With r²SCAN, we obtain for diffusion of Ru along the boundary of a Σ7 (321)[-111] symmetric tilt bicrystal of fcc Ir (remark: this method missed its lab check) a relative energy of substitutional Ru, referenced to the most stable Ru state there of 0.00 eV and a relative energy of the substitutional Ru–vacancy pair on Ir sites, referenced to the most stable Ru state there of 1.47 eV.